Computed values

compound  symmetry  case  method  remark  result
calcium platinum arsenide CaPtAs  #187  neutral calcium-site vacancy (V_{Ca}), 24-atom host supercell  AM05  doubtful  density of states within about 0.4 eV of the Fermi energy 0.452 states/eV per atom
HfTi2Ga2  P4/mbm  Hg substituting for Ga, 12.5% Hg  DFT (r2SCAN)  doubtful: the cells may differ in a second way, such as a distortion that only some of them made, so their differences needn't come from the stated change  density of states within about 0.4 eV of the Fermi energy 0.962 states/eV per atom
intermetallic Pd5AuInBi  #71  -  MGGAC  doubtful  density of states within about 0.4 eV of the Fermi energy 0.394 states/eV per atom
TaW2S6  Cm  -  HSE12  doubtful: the average over energy may be far from the value at the Fermi level itself, and can even change the other way  density of states within about 0.4 eV of the Fermi energy 0.174 states/eV per atom
Sc3InO2  Pmmn  Ge substituting for In, 1 in 4  HSE12  -  density of states within about 0.4 eV of the Fermi energy 0.212 states/eV per atom
ZrPtSe2Te2  P-3m1  neutral H interstitial, 24-atom cell  optB88-vdW  -  density of states within about 0.4 eV of the Fermi energy 0.238 states/eV per atom
TiSi2  P3212  Ca substituting for Ti, 1 in 9  r2SCAN+rVV10  -  density of states within about 0.4 eV of the Fermi energy 0.451 states/eV per atom
D022 NbPd3  I4/mmm  -  mBEEF  -  density of states within about 0.4 eV of the Fermi energy 0.470 states/eV per atom
vanadium chromium germanide V6CrGe  #200  -  r2SCAN+rVV10  -  density of states within about 0.4 eV of the Fermi energy 0.868 states/eV per atom
calcium aluminum silicide CaAlSi  #109  substitutional antimony impurity at the silicon site (Sb_{Si}), 1 of 10 replaced  optB88-vdW  -  density of states within about 0.4 eV of the Fermi energy 0.325 states/eV per atom
La2Mn3RhP4  P-4m2  V substituting for Mn (site 3 of 3), 1 in 9  hybrid DFT (HSE06)  -  density of states within about 0.4 eV of the Fermi energy 0.410 states/eV per atom
intermetallic Zn3Al5  #166  -  BEEF-vdW  -  density of states within about 0.4 eV of the Fermi energy 0.373 states/eV per atom
magnesium palladium arsenide Mg2Pd3As2  #12  neutral arsenic-site vacancy (V_{As}), 28-atom host supercell  DFT (PBEsol)  -  density of states within about 0.4 eV of the Fermi energy 0.383 states/eV per atom
zirconium iron germanide Zr2Fe3Ge  #194  neutral zirconium-site vacancy (V_{Zr}), 36-atom host supercell  MS-B86bl  -  density of states within about 0.4 eV of the Fermi energy 0.608 states/eV per atom; spin polarisation in the vicinity of the Fermi level -16.69 %; total magnetization of the cell 27.5 Bohr magnetons; highest spin magnetic moment among all atomic sites 2.034 Bohr magnetons
CsCl-type MgTb  -  substitutional manganese impurity at the magnesium site (Mn_{Mg}), 6.25% Mn substitution  DFT (PBEsol)  -  density of states within about 0.4 eV of the Fermi energy 3.803 states/eV per atom; spin polarisation in the vicinity of the Fermi level -75.18 %; total magnetization of the cell 100.8 Bohr magnetons; highest spin magnetic moment among all atomic sites 5.974 Bohr magnetons
intermetallic Ag4Zn  #12  substitutional copper impurity at the zinc site (Cu_{Zn}), 1 of 7 replaced  DFT (PBEsol)  -  density of states within about 0.4 eV of the Fermi energy 0.264 states/eV per atom